First-principles data

Crystal	Symmetry	Case	Method	Remark	EA [eV]	observed
La2ScInO6	P21/c	(010) surface, 11.5 Å film	DFT (PBE)	-	2.8	-
WS2	-	neutral vacant S site in a sheet, cell size N_atoms = 36	hybrid DFT (HSE06)	-	4.3	-
MgH2O2	-	substitutional Cd impurity at the Mg site in a sheet, 1 out of 7	DFT (r2SCAN)	-	0.8	-
ordered Mg0.5Zn0.5O	#12	(010) facet, film thickness 6.0 Å	RPBE	-	3.1	-
ZrSeS2	-	2D slab	DFT (PBEsol)	doubtful	4.8	-
ordered Mg0.5Cd0.5Cl2	-	neutral vacant Cl site (next to 1 Cd and 2 Mg) in a sheet, cell size N_atoms = 24	HSE03	doubtful	4.3	-
AgCuS	#62	(010) facet, film thickness 4.0 Å	DFT (PBEsol)	-	3.0	-
Janus PtSSe	-	2D slab, 2-layer stack	DFT (LDA)	doubtful	4.6	-
Ga3TeSe2	#8	2D slab, 2-layer stack	PBE+D3(BJ)	-	4.0	-
chalcopyrite CuInSe2	I-42d	(110) surface, 8.3 Å film	DFT (PBE)	-	4.4	CuInSe2 (chalcopyrite, I-42d): electron affinity 4.58 eV (300 K)
ordered Zr0.5Ti0.5O2	#7	(010) facet, film thickness 14.9 Å	WC	-	4.1	-
LiCuO	#139	(110) facet, film thickness 12.0 Å	DFT (PBE)	-	2.3	-
LaSbO4	#60	(010) facet, film thickness 6.5 Å	DFT (PBE)	-	2.6	-
ordered Si0.5Ge0.5	#8	(010) facet, d_slab = 7.9 Å, hydrogen termination	BLYP	-	3.1	-
ZnO	-	(110) thin film, t ≈ 10 Å, outermost Zn atoms replaced with Cd	HSE06@PBE	-	4.8	-
BaS	P63/mmc	(11-20) surface, 8.7 Å film	DFT (r2SCAN)	-	1.7	BaS (cubic, Fm-3m): electron affinity 0.84 eV (800 K)
wurtzite GaSb	-	(10-10) facet, film thickness 7.5 Å	LAK	-	3.9	GaSb (F-43m): electron affinity 4.06 eV (approximate value)
Hf2ZrSe3S3	-	2D slab	DFT (PBEsol)	-	5.2	-
BeZnSnGeP4	I-4	(100) surface, 13.5 Å film	DFT (PBEsol)	-	4.9	-
MgZn2O3	#36	(110) facet, film thickness 9.7 Å	DFT (PBE)	-	3.8	-
ordered Ge0.5Si0.5O2	#20	(110) facet, film thickness 10.0 Å	DFT (PBEsol)	-	4.3	-
WMoSTe3	#8	2D slab, 2-layer stack	vdW-DF-cx	doubtful	4.5	-
ScCdInO4	#160	(11-20) facet, film thickness 6.8 Å	PBE0	-	3.0	-
K2Ge2CS	#156	(11-20) facet, film thickness 3.5 Å	PBE+D3(BJ)	-	2.6	-
Bi2SSeTe	#160	2D slab, 3-layer stack	PBE+D3	doubtful	4.7	-
CO2	-	(0001) thin film, thickness: approx. 8 Å	PW91	-	3.9	-
KLaTiO4	#129	(100) facet, film thickness 5.7 Å	hybrid DFT (HSE06)	-	1.2	-
SnGeSSe	#160	(11-20) facet, film thickness 6.0 Å	r2SCAN+rVV10	-	4.2	-
Sb2SSeTe	-	neutral Te vacancy (6-fold site) in a sheet, 20-atom cell	DFT (PBEsol)	doubtful	4.6	-
Sr2CuO3	Immm	(010) surface, 8.0 Å film	PBE+D3(BJ)	-	3.0	-
AlTaO4	#12	(100) facet, film thickness 17.4 Å	HSE06@PBE	-	3.2	-
AlIn5Se6	-	2D slab	DFT (PBE)	doubtful	4.3	-